Computed values

We ran hybrid DFT (HSE06) on a neutral missing Pt atom (next to 3 Ga, 4 Pt and 4 Y) in Y2Pt3PdGa2 (P3m1) (32-atom host supercell, chemical potentials taken from the elemental phases) (remark: doubtful: it includes the strain energy of another functional's geometry) and found that its formation energy is 1.89 eV.
When a neutral missing Cu atom (next to 4 Al, 4 Cu and 4 Nb) in TaNbCu3Al3 (P4mm) (32-atom host supercell, chemical potentials taken from the elemental phases) is calculated with vdW-DF2, the formation energy is 0.91 eV.
We ran PET-OMat-S (machine-learned potential) on a neutral missing N atom (4-fold site) in Hf4N5 (I4/m) (N-rich limit, 36-atom supercell) and found that its formation energy is 3.04 eV.
We ran hybrid DFT (HSE06) on a neutral Al antisite on the In site (site 2 of 3) in In3Al2P5 (Cm) (30-atom host supercell, chemical potentials taken from the elemental phases) (remark: doubtful: it includes the strain energy of another functional's geometry) and found that its formation energy is -0.72 eV.
We ran BEEF-vdW on a neutral H interstitial in Pd3Al (P4/mbm) (32-atom cell, Al-rich) (remark: doubtful) and found that its formation energy is 0.05 eV.
We ran N12 on a neutral O interstitial in RuRh4 (C2/m) (Rh-rich limit, 30-atom supercell) (remark: doubtful: it includes the strain energy of another functional's geometry) and found that its formation energy is 1.23 eV.
We ran PET-MAD-S 1.6 (machine-learned potential) on a neutral Ge antisite on the Al site in Hf4AlGe7 (C2) (48-atom host supercell, chemical potentials taken from the elemental phases) and found that its formation energy is 0.27 eV.
We ran DFT-PBEsol on a neutral missing Mg atom in Mg2Sc3Ag (P4/mmm) (24-atom host supercell, chemical potentials taken from the elemental phases) and found that its formation energy is 1.78 eV.
When a neutral Hg self-interstitial in Hg2SSe (I-42d) (32-atom host supercell, chemical potentials taken from the elemental phases) is calculated with DFT (LDA) (remark: doubtful: it includes the strain energy of another functional's geometry), the formation energy is 1.84 eV.
When a neutral Al vacancy (site 1 of 2) in Al2B4N5As (Cm) (24-atom cell, from the pure elements) is calculated with DFT (r2SCAN), the formation energy is 4.30 eV.
We ran optPBE-vdW on a neutral Y-on-Sc antisite in YScZn6 (P4/mmm) (32-atom cell, from the pure elements) (remark: doubtful: it includes the strain energy of another functional's geometry) and found that its formation energy is 0.11 eV.
We ran DFT-PBEsol on a neutral Sb-on-Ga antisite (site 1 of 3) in InGa3Al2Sb6 (C2) (36-atom cell, from the pure elements) and found that its formation energy is 1.58 eV.
We ran SCAN+rVV10 on a neutral missing S atom (site 2 of 4) in a sheet of Sn2PtS4Se2 (27-atom host supercell, chemical potentials taken from the elemental phases) (remark: doubtful: it includes the strain energy of another functional's geometry) and found that its formation energy is 2.44 eV.
We ran hybrid DFT (HSE06) on a neutral Ga self-interstitial in Ti3GaC (Cmmm) (30-atom host supercell, chemical potentials taken from the elemental phases) (remark: doubtful: it includes the strain energy of another functional's geometry) and found that its formation energy is 1.43 eV.
We ran BEEF-vdW on a neutral Se interstitial in Sc4As3Se (Pm-3m) (32-atom cell, from the pure elements) (remark: doubtful: it includes the strain energy of another functional's geometry) and found that its formation energy is 4.00 eV.
When a neutral S vacancy (site 1 of 2) in Cd6S4SeTe (R3) (24-atom cell, from the pure elements) is calculated with mBEEF (remark: doubtful: it includes the strain energy of another functional's geometry), the formation energy is 2.69 eV.
We ran DFT-PBEsol on a neutral missing Ge atom (site 5 of 10) in Ge10Si5C (P1) (32-atom host supercell, chemical potentials taken from the elemental phases) (remark: doubtful: it relaxed to a cell whose proportions differ from the given one's by over 8%) and found that its formation energy is 2.31 eV.
When a neutral Nb antisite on the Ti site in TiTa2Nb5 (I4/mmm) (32-atom host supercell, chemical potentials taken from the elemental phases) is calculated with hybrid DFT (HSE06) (remark: doubtful: it includes the strain energy of another functional's geometry), the formation energy is -0.35 eV.
We ran DFT (LDA) on a neutral P antisite on the As site in In4P3As (P3m1) (32-atom host supercell, chemical potentials taken from the elemental phases) (remark: doubtful: it includes the strain energy of another functional's geometry) and found that its formation energy is 0.01 eV.
When a neutral missing Se atom (site 3 of 7) in In2Ga6Se7S (P3m1) (48-atom host supercell, chemical potentials taken from the elemental phases) is calculated with HSE06+D3(BJ) (remark: doubtful: it includes the strain energy of another functional's geometry), the formation energy is 3.52 eV.
We ran hybrid DFT (HSE06) on a neutral O vacancy in LaY2InO (P4/mmm) (30-atom cell, from the pure elements) (remark: doubtful: it includes the strain energy of another functional's geometry) and found that its formation energy is 6.25 eV.
When a neutral Ca antisite on the Zr site in CaY2ZrAs4 (P2/m) (32-atom host supercell, chemical potentials taken from the elemental phases) is calculated with PET-OMat-S (machine-learned potential), the formation energy is 0.80 eV.
We ran DFT (r2SCAN) on a neutral missing W atom (next to 2 Mo and 6 W) in W7Mo (Im-3m) (Mo-rich limit, 32-atom supercell) (remark: doubtful) and found that its formation energy is 3.64 eV.
We ran hybrid DFT (HSE06) on a neutral O vacancy (site 1 of 2) in TlMo2O2Cl7 (P-1) (24-atom cell, from the pure elements) (remark: doubtful: it includes the strain energy of another functional's geometry) and found that its formation energy is 3.01 eV.
When a neutral missing W atom in WCr2PtN (P4/mmm) (40-atom host supercell, chemical potentials taken from the elemental phases) is calculated with MACE-MPA-0 (machine-learned potential), the formation energy is 1.44 eV.
We ran r2SCAN+rVV10 on a neutral missing Ga atom in Sc2CoGa (P4/mmm) (32-atom host supercell, chemical potentials taken from the elemental phases) (remark: doubtful: it includes the strain energy of another functional's geometry) and found that its formation energy is 2.03 eV.
We ran rVV10 on a neutral missing S atom (site 3 of 5) in Sn4S5Te3 (P3m1) (36-atom host supercell, chemical potentials taken from the elemental phases) and found that its formation energy is 1.80 eV.
When a neutral O interstitial in NbFeB4 (P6/mmm) (24-atom cell, from the pure elements) is calculated with MS0 (remark: doubtful: it includes the strain energy of another functional's geometry), the formation energy is 3.96 eV.
We ran DFT (r2SCAN) on a neutral Ti-on-In antisite in Hf2TiInN (P4/mmm) (30-atom cell, from the pure elements) and found that its formation energy is -0.06 eV.
We ran hybrid DFT (HSE06) on a neutral Ba antisite on the Ag site (site 2 of 3) in Ba2Ag4Sn3Bi (P-4m2) (30-atom host supercell, chemical potentials taken from the elemental phases) (remark: doubtful: it includes the strain energy of another functional's geometry) and found that its formation energy is 1.11 eV.
We ran hybrid DFT (HSE06) on a neutral missing Si atom in a sheet of Ti2SiAsTe2 (24-atom host supercell, chemical potentials taken from the elemental phases) (remark: doubtful: it includes the strain energy of another functional's geometry) and found that its formation energy is 0.71 eV.
We ran r2SCAN+SOC on a neutral missing Ir atom (site 1 of 2) in Ir3B2 (Fdd2) (B-rich limit, 30-atom supercell) (remark: doubtful: it includes the strain energy of another functional's geometry) and found that its formation energy is 1.33 eV.